Simulation summary

[RPBE at r2SCAN's lattice] theta-Al2O3, H_{i}-Si_{Al} pair, charge 0, C1 symmetry, local vibrational mode: the 2nd highest of 3: harmonic frequency ω = 1717 1/cm
[optB88-vdW//rev-vdW-DF2] hydrogen loss from adsorbed CH3CH2I (CH3CH2I* → CH2CH2I* + H*) on the Ir(111) slab carrying 1.9 preadsorbed C5H4Me groups per nm², cell cross-section 1.61 nm^2 (remark: the same calculation in rev-vdW-DF2 missed its lab check on clean surfaces' barriers; further bonds break past the saddle): transition-state energy relative to the adsorbed reactant = 0.49 eV, reverse activation barrier from the separately adsorbed products = 0.44 eV
[r2SCAN+rVV10] clean Cu(111) surface, Cl atom (in AlCl2; bonded to Al) of the adsorbed product of the step AlCl3 → AlCl2* + Cl*, coverage = 1.14/nm2 (remark: the product may have lower forms): interatomic distance between bonded Cl and Al atoms = 2.10 Å, vertical distance above the highest heavy atom of the adsorbate-free surface = 3.6 Å
[r2SCAN-D4/SMD//B3LYP-D4] the aqueous cleavage of the W-O bond of WO2(OH)-OWO2OH (a cluster model of WO3) by oxalic acid, 3 further explicit waters, etchant at 1 mol/L, an alternative to the lowest path found, a path on which the metal first binds the new group (remark: this method missed its lab check; rough, as a constrained structure stands in for a saddle; the metal has fewer neighbors than in many solids, so may react far more easily than its film; the metal may hold too few waters; ωB97M-V's barriers on metals are below measured ones; forms with a further bridge, which can be much lower, were left out): ΔG‡(25 °C, largest rise from reactants or any earlier minimum) = 53.0 kJ/mol
[transition-state theory on r2SCAN+rVV10] WO3 with an amorphous structure, reaction W-O + H2S → W-SH + H-O of one molecule with one W-O bond, one bond chosen as representative, 1.93 Å long, coordination 6 O at the attacked W and 2 W at the leaving O, angle at that O 109° (remark: not checked against measurements; a learned potential made the glass; its cells are open ones, with large voids; the attacked bond doesn't fully break; a higher saddle may lie on the way; no tunnelling or back reaction): log10(A/s⁻¹) at 25 °C (ZPE term included in A) = 11.8, log10(A/s⁻¹) at 400 °C (ZPE term included in A) = 11.2, log10(A/s⁻¹) at 900 °C (ZPE term included in A) = 11.0
[ωB97M-V/SMD//B3LYP-D4] the aqueous cleavage of the Si-Si bond of SiH(OSiH3)(SiH3)-SiH3 (a cluster model of silicon's native oxide) by HF with H3O⁺, 3 further explicit waters, etchant at 1 mol/L, its parts already together, direct path with no adduct (remark: this method missed its lab check; the change with temperature is unreliable): ΔG‡(80 °C, largest rise from reactants or any earlier minimum) = 137.9 kJ/mol, log10 of the Eyring rate constant per bond (s⁻¹) at 80 °C and 1 M preassociated etchant = -7.5
[RPBE ΔSCF on r2SCAN+rVV10 geometries] bare Co(0001), surface Co atom (bonded to 9 Co, and to Ru of the adsorbate; 0.1 Å above the adsorbate-free surface's top heavy atom; one of 2 alike) beside intact adsorbed (benzene)(1,3-cyclohexadiene)ruthenium, coverage 1.19 per nm² (remark: its lab check passed, but had no case like this; partly dissociated, with a bond stretched by over 18%; its calibration, in a metal, may not carry over; about the mean of a spin-split line): Co 2p3/2 binding energy (referenced to the Fermi level, calibrated to one measured line) = 778.16 eV
[r²SCAN] amorphous In-Ga-Zn oxide (In:Ga:Zn = 1:2:1), O atom (bonded to 3 In and 1 Ga; 3.16 Å from the defect) at interstitial H (charge +1; as a hydroxyl; nearest metals Zn at 2.3 Å, In at 2.4 Å, Ga at 2.6 Å, In at 2.6 Å and Ga at 2.8 Å) (remark: such values missed their lab check; a learned potential made the glass): ¹⁷O quadrupolar coupling constant C_Q = -2.15 MHz, quadrupolar asymmetry parameter ηQ = 0.28
[r²SCAN] amorphous In-Ga-O with In:Ga = 3:1, In atom (bonded to 5 O; 3.80 Å from the defect) at an O vacancy holding one H (charge +1; as H on metal; the missing O was bonded to 4 In; nearest metals In at 2.2 Å, In at 2.3 Å, In at 2.3 Å, In at 2.4 Å and In at 3.6 Å) (remark: such values missed their lab check, which had only other elements; a learned potential made the glass): indium-115 quadrupolar coupling C_Q = -283 MHz, quadrupolar asymmetry parameter ηQ = 0.41
[PBE0-D3(BJ)/SMD//B3LYP-D4] Si–N bond-breaking reaction between HF and Si(OH)3-NHSiH3 (silicon nitride in the cluster approximation) under aqueous conditions, no further explicit waters, etchant at 1 mol/L, associative path (remark: this method missed its lab check; the change with temperature is unreliable; ωB97M-V's Si-N barriers are far below those from measured etch rates): log10 of the Eyring rate constant per bond (s⁻¹) at 80 °C and 1 M etchant = 4.4
[r2SCAN+rVV10] planar-constrained layered hexagonal phase of Al0.67Sc0.33N with 8.33% of the cations replaced by Zn and 8.33% of the anions by O, 0 GPa, Al28Sc16Zn4N44O4 quasirandom supercell, single configuration: average effective coordination number of N = 4.5, average bond length lav of N = 2.010 Å, average effective coordination number of O = 4.2, average bond length lav of O = 2.075 Å
[r2SCAN on r2SCAN+rVV10 geometries] low-cristobalite SiO2 (101) facet terminated by single silanols at 4.9/nm², C atom (in C9H17N2O3Zr; bonded to H, 2 C and Zr; C-C 1.42 to 1.49 Å, C-Zr 2.43 Å; one of 2 alike) of the adsorbed product of the step O-Zr(C5H5)(NMe2)2* + O3 → O-Zr(NMe2)2(C5H5O3)* (earlier: ZrCp(NMe2)3 binds at O-H and loses NMe2 as HNMe2), coverage = 0.61/nm2 (remark: the product may have lower forms): Q_Bader of C (ground state) = -0.19 e, Bader charge on C in the core-hole state, including the charge of the hole = -1.26 e, Bader electrons gained by the adsorbate upon core-hole creation (overestimates the charge transfer) = 0.09, initial-state ΔBE(C 1s) range across like atoms (max − min) = 0.32 eV
[HISS] zircon (ZrSiO4), Y_{Zr} defect, spin state with total moment 1 μB for defect charge 0 and 0 μB for defect charge -1 (remark: the carrier changes its orbital on the way; from an extrapolated curve; such barriers missed their lab check, and real ones can be far lower): ΔEb for hole capture, q = -1 (classical, from potential energy curves along the configuration coordinate) = 0.11 eV, Marcus-theory energy barrier to hole capture, initial charge -1 = 0.13 eV
[HSE06-D3(BJ)//r2SCAN+rVV10 with a CCSD(T) cluster correction] hydrogen-terminated Ge(111) surface, reaction GaCH3(g) + H* → GaH(CH3)* (insertion in a surface bond) at a surface Ge atom, periodic surface cell, 1.25 nm² (remark: not checked against measurements): Ea from the adsorbed state = 0.91 eV, apparent activation energy (TS relative to the separated reactants) = 0.55 eV, backward reaction barrier = 1.95 eV, max(Ej − Ei) over all states i and later states j of the reaction path = 0.91 eV
[r2SCAN on HSE06 geometries] c-Si, Cu_{i} defect, charge 0, spin 1/2, about Td symmetry, nucleus: Si with 4 Si at 2.35 to 2.36 Å, 4.78 Å from the atom with the most spin, mean of 4 alike (remark: probably depends on the cell's size): Voronoi atomic spin population ρ = 0.029 electrons
[ωB97X-D3(BJ)] reactant complex of the gas-phase abstraction Ir(EtCp)(CO)2 + O → Ir(cyclo[C(CHCH3)CHCHCHCH])(CO)2 + OH, triplet state: ΔS(298 K, 1 bar) relative to separated reactants = -117.4 J/(mol K), iridium–oxygen interatomic distance for the additional bond joining the reactants = 2.37 Å, Ir-O MBO (additional reactant–reactant bond) = 0.47, net Hirshfeld charge on the first reactant moiety = 0.29 e, integrated spin density on the atoms of reactant 1 = 0.58
[HSE] HfO2 [Pca21], Sc on Hf's site next to a vacancy of O, charge +2, spin 1/2, on the O site with 3 Hf at a mean 2.10 Å, about C1 symmetry, nucleus: O with 2 Hf at 2.06 to 2.18 Å and 1 Sc at 2.09 Å, 2.73 Å from the atom with the most spin (remark: the electron may be partly the host's own): ¹⁷O A-tensor eigenvalue of smallest magnitude = 0.11 MHz, ¹⁷O principal hyperfine coupling constant (middle by magnitude) = 0.24 MHz, principal component of A(¹⁷O) with the largest absolute value = -12.3 MHz, core-polarisation term of the isotropic ¹⁷O HFCC = 3.28 MHz
[HSE] monoclinic ZrO2 [P2_1/c, #14], Ti_{Zr}-La_{Zr} pair, charge -2, spin 1/2, about C1 symmetry, nucleus: Zr with 7 O at 2.06 to 2.23 Å, 3.27 Å from the atom with the most spin (remark: not checked against measurements): quadrupole interaction constant eQV_zz/h for zirconium-91 = -25.9 MHz, electric field gradient asymmetry parameter = 0.08
[r2SCAN+rVV10//rev-vdW-DF2] CH3CH(CH3)NCHCH3(ads) → CH3CH(CH3)NCCH3(ads) + H(ads) on CoSi2(110) with mixed Co/Si termination (remark: the same calculation in rev-vdW-DF2 missed its lab check): transition-state energy relative to the adsorbed reactant = 0.44 eV, transition-state energy referenced to the vapor-phase reactant = -1.44 eV
[r²SCAN] amorphous In-Ga-Zn-O (In:Ga:Zn = 1:4:1), O atom (bonded to 3 Ga; 3.75 Å from the defect) at an O vacancy (charge 0; the missing O was bonded to 3 Ga; nearest metals Ga at 1.5 Å, Ga at 1.7 Å, Ga at 2.5 Å, Ga at 3.3 Å and Ga at 3.5 Å) (remark: such values missed their lab check; a learned potential made the glass): ¹⁷O quadrupolar coupling constant C_Q = 6.28 MHz, quadrupolar asymmetry parameter ηQ = 0.18
[RPBE//rev-vdW-DF2] CO adsorbate on the RhAl(110) slab with mixed Al–Rh termination and a pre-existing Cl adlayer of 4.0 atoms/nm², cell cross-section 1.01 nm^2 (remark: the same calculation in rev-vdW-DF2 missed its lab check on clean surfaces): binding energy to the surface (negative if bound) = -1.38 eV, coverage-induced change in adsorption energy from the clean surface (positive if weaker) = 0.15 eV
[ωB97M-V/C-PCM//B3LYP-D4 with no outer waters and a literature proton hydration energy] aqueous half-reaction [GeCl(OH)3] + 2 e⁻ ⇌ [GeOCl(OH)]²⁻ + H2O (remark: the same calculation in ωB97M-V/SMD missed its lab check): standard reduction potential vs. SHE = -1.01 V
[LAK on r2SCAN geometries] InSb:S (F-43m, N_S = 2.3×10²⁰ cm⁻³, 1.56% of Sb sites), periodically arranged neutral impurities, cell dimensions from r2SCAN+rVV10 for the undoped crystal, no spin-orbit interaction (remark: the same calculation in HSE06 missed its lab check; the band is ill-defined at some k-points; the Fermi level is uncertain; the sampled k-points may miss some valleys): Fermi level position with respect to the valence band edge (EF − Ev) = 1.085 eV, blue shift of the absorption edge = 0.785 eV
[r2SCAN+rVV10] one Zr atom on free-standing monolayer 1H-MoSe2 with one Se vacancy in the upper face, where it lands from below (remark: this method missed its lab check): height above the mid-plane of the sheet = -3.29 Å